First-principles data

[RPBE//rev-vdW-DF2] the reaction O2* → 2 O* on Ru(0001) precovered with 2.9 tmm per nm², 1.02 nm² cell, tmm: trimethylenemethane (remark: not checked against measurements; an adsorbed state may be short-lived): reaction energy with each species adsorbed separately = -3.39 eV
[rev-vdW-DF2] elementary step SiI₂OCH₃* + * → SiIOCH₃* + I* on NbSi₂(10-12) with Si termination (remark: not checked against measurements; the surface itself rearranges): reaction energy with each species adsorbed separately = -0.41 eV
[RPBE//r2SCAN+rVV10] otherwise H-covered GaN(0001), reaction CH3* + H* → CH2* + H2(g) (elimination from an adsorbed fragment; the group's H leaves with the other site's H) at two neighbouring top atoms (Ga-CH3 and Ga-H), H on three top atoms in four, 1.05 nm² cell (remark: not checked against measurements): ΔE to the non-interacting products (reaction energy) = 1.64 eV, reaction energy to the separated products at the best site found = 1.51 eV, energy of reaction to the adsorbed products (desorption not included) = 1.73 eV, E_des (product) = -0.09 eV
[r2SCAN+rVV10//rev-vdW-DF2] reaction Rh(hfac)(CO)* → Rh(hfac)* + CO* on Rh(111), hfac: hexafluoroacetylacetonate (remark: this method puts whole depositions too far uphill; the slab's lower magnetic state isn't used): reaction energy with each species adsorbed separately = 0.28 eV